Crystal	Case	Method	Remark	ε(+5/+4) − E_VBM, a-InGaZnO4 [eV]	ε(+4/+3) − E_VBM, a-InGaZnO4 [eV]
complex of one oxygen vacancy and added NH near the boundary between an amorphous SiO2 film and the underlying amorphous InGaZnO4 (atomistic model 2)	depth in a-InGaZnO4 = 2.3 Å, relative to interface 1	r2SCAN meta-GGA	one site in one model; a metastable level in HSE06; the glass itself may hold the carrier; the passivant doesn't stay bonded at the defect; the defect moves or rebonds away from this site; includes a wider rearrangement of the stack; an unsure charge correction; the same calculation in HSE06 missed its lab check	0.98	0.39